Simulation summary

formula & symmetry & case & method & remark & surface energy [J/m²] \\
\hline
V$_4$AuSiC$_2$ & P$\bar{6}$m2 & (11$\bar{2}$0) slab, 5.8 Å thick film & DFT-r2SCAN & - & 2.65 \\
CuBi3O6 & P2/m & (110) surface, 12.6 Å film & r2SCAN+D4 & - & 0.55 \\
intermetallic TaPt & P4/nmm & (110) slab, 9.4 Å thick film & HSE12s & doubtful: it includes the strain energy of another functional's geometry & 2.32 \\
Sr2Ga2Ge & C2/m & (001) surface, 10.5 Å film & DFT-PBEsol & - & 0.70 \\
tin bismuth telluride (Sn$_3$BiTe$_4$) & R$\bar{3}$m & (10$\bar{1}$0) slab, 5.3 Å thick film & DFT-PBEsol & - & 0.25 \\
Tl2Cu2GeTe4 & Fmm2 & (110) surface, 8.3 Å film & HISS & doubtful: it includes the strain energy of another functional's geometry & 0.15 \\
intermetallic Ir$_3$Rh & Pm$\bar{3}$m & (111) slab, 4.4 Å thick film & DFT (LDA) & doubtful: it includes the strain energy of another functional's geometry & 3.14 \\
intermetallic BaGa$_3$ & P6$_3$/mmc & (10$\bar{1}$1) slab, 10.9 Å thick film & DFT-PBEsol & - & 0.63 \\
Cs$_2$In$_2$As$_2$O & C2/m & (010) slab, 8.7 Å thick film & DFT-r2SCAN & - & 0.49 \\
(10-10) trigonal Fr$_2$I$_6$Th surface & P-3m1, trigonal & 7.3 Å thick film & PET-MAD-S 1.6 (machine-learned potential) & - & 0.10 \\
Co2Ni3Al2 & C2/m & (100) surface, 3.7 Å film & HISS & doubtful: it includes the strain energy of another functional's geometry & 1.85 \\
intermetallic Fe$_2$Co$_2$Al$_7$ & C2/m & (010) slab, 11.1 Å thick film & HSE03 & doubtful: it includes the strain energy of another functional's geometry & 1.84 \\
CaHfO3 & R-3 & (11-20) surface, 5.5 Å film & DFT-PBEsol & - & 1.23 \\
intermetallic Ta$_7$V$_6$ & R$\bar{3}$m & (10$\bar{1}$1) slab, 4.3 Å thick film & DFT-HSE06 & doubtful: it includes the strain energy of another functional's geometry & 3.04 \\
TiNb$_3$C$_2$P$_2$ & P3m1 & (11$\bar{2}$0) slab, 4.9 Å thick film & DFT-HSE06 & doubtful: it includes the strain energy of another functional's geometry & 2.63 \\
lutetium bismuth oxide (LuBiO$_4$) & P2$_1$/c & (100) slab, 7.6 Å thick film & DFT-r2SCAN & - & 1.20 \\
scandium indium oxide (Sc$_6$In$_2$O) & Fm$\bar{3}$m & (111) slab, 15.4 Å thick film & DFT-PBEsol & - & 1.39 \\
intermetallic CoCu & R$\bar{3}$m & (11$\bar{2}$0) slab, 3.7 Å thick film & DFT-HSE06 & doubtful: it includes the strain energy of another functional's geometry & 1.66 \\
InAl$_3$As$_3$Sb & Cm & (010) slab, 8.3 Å thick film & DFT-PBEsol & - & 0.65 \\
B11 TiAu & P4/nmm & (100) slab, 9.9 Å thick film & HISS & doubtful: it includes the strain energy of another functional's geometry & 2.08 \\
intermetallic Pt$_2$NiIn$_4$ & R$\bar{3}$m & (10$\bar{1}$1) slab, 3.6 Å thick film & PET-OMat-S (machine-learned potential) & - & 0.66 \\
SrGeF$_6$ & R$\bar{3}$m & (11$\bar{2}$0) slab, 3.6 Å thick film & BEEF-vdW & doubtful: it includes the strain energy of another functional's geometry & 0.27 \\
SrIrBN & P4/nmm & (100) slab, 5.6 Å thick film & HSE12 & doubtful: it includes the strain energy of another functional's geometry & 1.56 \\
Pd5Te & C2/m & (010) surface, 7.9 Å film & DFT-HSE06 & doubtful: it includes the strain energy of another functional's geometry & 1.34 \\